Computed values

compound, symmetry, case, theory, remark, result
atomic H adsorbed on Ni-terminated δ-Ni2Si(100) (axes b < a < c) precovered with 1.9 (EtCp) per nm², -, supercell area of 1.57 nm², rev-vdW-DF2, -, nearest-neighbour H_ads–Ni_surf distance 1.62 Å; nearest-neighbour H_ads–Si_surf distance 1.70 Å
monoclinic Ca₅Au₄, P2₁/c, "r²SCAN meta-GGA geometry, axes labelled b, a, c from longest to shortest", HSE, -, "resistivity times electron mean free path (same λ for all states, from the directional mean of the conductivity) 24.5 ×10⁻¹⁶ Ω m²"
bare Co(0001) surface, -, "reaction Hf(NMe2)4 → C8H23HfN4* + H* (by C-H scission; Hf(NMe2)4 = tetrakis(dimethylamido)hafnium) at a full inhibitor layer of 3-hexyne (bound by hexyne → C6H9* + ½ H2; 3.4 per nm²), less one molecule per cell,, 10 Pa gas pressure, 1.47 nm² cell", transition-state theory on r2SCAN+rVV10, not checked against measurements; assumes that the H is carried off; with estimated vibrations, "lg(r_net / s⁻¹) per site, competing pathways excluded, T = 150 °C -8.1; lg(r_net / s⁻¹) per site, competing pathways excluded, T = 250 °C -7.6; lg(r_net / s⁻¹) per site, competing pathways excluded, T = 350 °C -7.2"
B substituting for Si at the (110) twin boundary in MnP-type NiSi, -, one solute atom per 0.68 nm², GGA-PBEsol, not checked against measurements; the fracture surfaces are metastable, "Rice-Wang change in cleavage work per impurity atom (negative when embrittling), impurity at its minimum-energy site on either cleaved surface -0.28 eV"